Calculated properties

bare Ge(100), with buckled dimers (p(2×2)), O atom (bonded to Mo) of intact adsorbed MoO2Cl2, coverage 0.78 per nm²; HSE06 ΔSCF on r2SCAN+rVV10 geometries (remark: not checked against measurements; less sure, as electrons probably drifted into a level that the hole pulls down); O 1s BE shift (reference: O attached to Mo in MoO2Cl2 vapor) -2.74 eV
amorphous HfO2 layer between (001)-oriented TiN electrodes with an additional 5.2 oxygen atoms per square nanometre, O atom (bonded to 3 Hf at 2.03 to 2.16 Å; 2.2 Å from the defect's centre; 4.1 Å into the amorphous HfO2 from the electrode's outer plane) at an O vacancy (4.2 Å into the amorphous HfO2 from the electrode's outer plane) in a stack; LAK ΔSCF on r2SCAN geometries (remark: atoms' shifts narrowly missed their lab check; one small model of the interface; the stack has a lower, rebuilt form; includes a wider rearrangement of the stack); ΔE_B(O 1s) relative to the same atom in the defect-free system 1.01 eV
α-quartz silicon dioxide (P3_221, #154), Cu in an interstitial position, charge +1, atom: O with 2 Si at 1.66 to 1.67 Å and 1 Cu at 1.91 Å, 1.9 Å from the defect; PBEsol ΔSCF on r2SCAN geometries (remark: such values missed their lab check); ΔE_B(O 1s) relative to the perfect crystal 1.85 eV
amorphous InGaZnO4 of low density (5.24 g/cm³), O atom (of a hydroxyl; neighbours In at 2.12 Å (which has 5 O), In at 2.19 Å (6 O); H at 0.969 Å; 0.97 Å from the defect) at an O vacancy holding two H (charge +2; as one H on metal and a hydroxyl; the missing O was bonded to 2 In and 1 Ga; nearest metals Ga at 1.8 Å, In at 2.3 Å, In at 2.4 Å, Ga at 3.2 Å and In at 3.4 Å); r2SCAN ΔSCF (remark: a learned potential made the glass; without the cell's charged background, about 0.2 eV higher per unit of positive charge); ΔE_B(O 1s) with respect to the pristine-film O average 1.65 eV